Q: What does PET-OMAD-S (machine-learned potential) give for a neutral Pd antisite on the Zn site in WPd6Zn (P4/mmm, no. 123) (32-atom supercell, referenced to the pure elements)?
A: The defect formation energy is 1.35 eV.